First-principles data

formula, symmetry, case, functional, remark, top optical phonon [cm-1]
AgBSe2, No. 122, -, r²SCAN, without LO-TO splitting, 580
SrLaInO4, No. 107, -, MACE-MPA-0 (machine-learned potential), without LO-TO splitting, 666
Sc4CoAu2Ga, R-3m, -, PET-OMat-S (machine-learned potential), without LO-TO splitting, 229
Np, No. 129, (001) in-plane biaxial strain of +3.6%, SOGGA11, without LO-TO splitting, 159
PdCo3Au3In5, P3m1, -, PET-OMat-S (machine-learned potential), without LO-TO splitting, 230
TiAuAg, I4mm, -, HSE06, without LO-TO splitting, 223
PbGeSi4N8, No. 82, -, PET-OMat-S (machine-learned potential), without LO-TO splitting, 956
SnS2, -, "sheet, biaxial in-plane strain ε = +1.2%", LDA, without LO-TO splitting, 352
K6GaBAs4, No. 5, -, PET-MAD-S 1.6+D3(BJ) (machine-learned potential), without LO-TO splitting, 976
Fe4Al3, No. 139, -, PET-OMat-S (machine-learned potential), without LO-TO splitting, 368
AgSbS16F6, No. 15, at 2 gigapascals, PET-OMAD-S+D3(BJ) (machine-learned potential), without LO-TO splitting, 624
NbCu3, Pm-3m, -, PBEsol, without LO-TO splitting, 197